Computed values

crystal  space group  system  theory  remark  result
Cd2Zn2Hg2S3Se3  P1  P1 order with 75% unlike pairs  PBEsol  -  orientationally averaged effective hole mass (harmonic average) 0.137 m_0; relative energy vs. Cm ordering -12.24 meV/atom
AlN  -  -  PBEsol  -  orientationally averaged effective hole mass (harmonic average) 0.680 m_0
ordered Hf₀.₅Zr₀.₅Mo₂O₈  C2, monoclinic  biaxially strained by -0.5% in the (001) plane  r2SCAN  doubtful  orientationally averaged effective hole mass (harmonic average) 2.049 m_0
Pt₂Y₂O₅  P4₂/m, tetragonal  -  r2SCAN  doubtful  orientationally averaged effective hole mass (harmonic average) 3.855 m_0
MoNb₂O₈  Cmm2, orthorhombic  pressure: 5 GPa  MS-PBEl  -  orientationally averaged effective hole mass (harmonic average) 2.269 m_0
ZrMo2O8  P-3m1  +2% uniaxial strain along [1-100]  AK13  doubtful  orientationally averaged effective hole mass (harmonic average) 4.831 m_0
SnAl₂Te  I4̄2d, tetragonal  constrained to the Al₂SnSe lattice  TM  -  orientationally averaged effective hole mass (harmonic average) 0.328 m_0
NaSeO4  P-1  -  r²SCAN+rVV10  doubtful  orientationally averaged effective hole mass (harmonic average) 8.318 m_0